Calculated properties

When a neutral C vacancy (next to 1 Mo, 1 Nb and 4 Ti) in Ti6NbMoC4 (R3m) (24-atom cell) is calculated with r²SCAN, the average DOS within approximately ±0.4 eV of the Fermi level is 0.715 states/eV per atom.
When Fe2Au4Pd3 (C2/m) is calculated with r2SCAN+rVV10, the average DOS within approximately ±0.4 eV of the Fermi level is 0.582 states/eV per atom, the spin polarization near E_F is -51.44 % and the largest atomic spin magnetic moment is 3.490 Bohr magnetons.
When tetragonal TaMoN (P4/nmm) is calculated with r²SCAN, the average DOS within approximately ±0.4 eV of the Fermi level is 0.259 states/eV per atom.
When the Sn_Co defect in γ′-TaCo3 (1/24 substitution) is calculated with vdW-DF2, the average DOS within approximately ±0.4 eV of the Fermi level is 1.045 states/eV per atom.
We ran r2SCAN+D3(BJ) on La2Pd4Sn3Ge (C222) and found that its average DOS within approximately ±0.4 eV of the Fermi level is 0.533 states/eV per atom.
We ran r²SCAN on tetragonal LaTaGe (P4/nmm) and found that its average DOS within approximately ±0.4 eV of the Fermi level is 0.690 states/eV per atom.
We ran GGA-PBEsol on the neutral V_Ag defect in orthorhombic Mg4La2PtAg (Amm2) (calculated in a cell of 32 atoms) and found that its average DOS within approximately ±0.4 eV of the Fermi level is 0.648 states/eV per atom.
When the W_Hf defect in trigonal HfMoGe (P31m) (1/9 substitution) is calculated with HSE, the average DOS within approximately ±0.4 eV of the Fermi level is 0.559 states/eV per atom.
When tetragonal Rh4CuZnGa2 (P4/mmm) is calculated with r2SCAN+D3(BJ)-ATM, the average DOS within approximately ±0.4 eV of the Fermi level is 0.584 states/eV per atom.
We ran r2SCAN+rVV10 on monoclinic AuCu2NiSn2 (C2/m) and found that its average DOS within approximately ±0.4 eV of the Fermi level is 0.332 states/eV per atom.
When the Zr_Hf defect (6-fold site) in monoclinic Hf10VSnSb4 (C2) (1/20 substitution) is calculated with GGA-PBEsol, the average DOS within approximately ±0.4 eV of the Fermi level is 0.806 states/eV per atom.
We ran HSE on the Be_Ge defect in tetragonal Hf2Ge (I4/mcm) (25% Be-doped) and found that its average DOS within approximately ±0.4 eV of the Fermi level is 0.584 states/eV per atom.